Simulation summary

Compound & Space group & Functional & Result & measured \\
\hline
Pd & - & LDA & elastic constant C44 93.22 GPa; Poisson's ratio (Hill average) 0.381; longitudinal speed of sound in a polycrystal 4.986 km/s; transverse speed of sound in a polycrystal 2.184 km/s; elastic Debye temperature 303.9 K & C44 71.73 GPa (cubic, single crystal, 300 K), Poisson's ratio 0.39 (fcc, 298 K, annealed), longitudinal speed of sound 4.68 km/s, transverse speed of sound 2.005 km/s (cubic, 0 K), Debye temperature 274 K (bulk value) \\
HfZrCrN3 & I4mm & MACE-MPA-0 (machine-learned potential) & elastic constant C44 72.15 GPa; Poisson's ratio (Hill average) 0.316; longitudinal speed of sound in a polycrystal 6.441 km/s; transverse speed of sound in a polycrystal 3.342 km/s; elastic Debye temperature 499.1 K & - \\
Cu8Sb3As & P4mm & SevenNet-l3i5 (machine-learned potential) & elastic constant C44 18.08 GPa; Poisson's ratio (Hill average) 0.414; longitudinal speed of sound in a polycrystal 3.683 km/s; transverse speed of sound in a polycrystal 1.413 km/s; elastic Debye temperature 189.4 K & - \\
GaAl2As2Sb & P3m1 & PET-OMat-S (machine-learned potential) & elastic constant C44 29.20 GPa; Poisson's ratio (Hill average) 0.254; Vickers hardness (empirical estimate) 4.954 GPa; longitudinal speed of sound in a polycrystal 4.844 km/s; transverse speed of sound in a polycrystal 2.783 km/s; elastic Debye temperature 311.3 K & - \\
YSc2AlN4 & R3m & PET-OMAD-S (machine-learned potential) & elastic constant C44 121.8 GPa; Poisson's ratio (Hill average) 0.234; longitudinal speed of sound in a polycrystal 8.664 km/s; transverse speed of sound in a polycrystal 5.105 km/s; elastic Debye temperature 753.0 K & - \\
Hf2WMo2C5 & R-3m & PET-OMat-S (machine-learned potential) & elastic constant C44 199.3 GPa & - \\
NaLiSc2Se4 & P4/mmm & PBE & elastic constant C44 30.03 GPa & - \\
Sb2Te3 & R-3m & PET-OMAD-S+D3(BJ) (machine-learned potential) & elastic constant C44 39.40 GPa; Poisson's ratio (Hill average) 0.308 & - \\